compound  space group  theory  result
Cu7Zn9  Pm-3m  LDA  calculated band gap 0.00 eV
RbTlSiS3  C2/m  r2SCAN+rVV10  bulk modulus 21 GPa